First-principles data

Formula; Case; Method; Remark; Result
a-Si42.86N57.14; As atom occupying a Si site, site-averaged; HSE06; "this method missed its lab check in oxides; a learned potential made the glass; only 2 of 6 sites gave a value"; "E_vert(+1→0) referenced to the valence band maximum 3.80 eV; vertical defect level below Ec, charge state +1 to 0 0.54 eV"
a-Ge30Se53S17; -; r2SCAN; a learned potential made the glass; static dielectric constant 8.010
amorphous 70.7HfO2-12.2Y2O3-9.8Nb2O5-7.3ZrO2 (mol%); -; r²SCAN+rVV10; "a learned potential made the glass; this method failed its lab check; its conductivities tend to be low"; AF thermal conductivity at 600 K 1.02 W m-1 K-1
amorphous In95Al5 oxide; -; r²SCAN+rVV10; a learned potential made the glass; "ε∞ 4.45; static dielectric constant 15.9"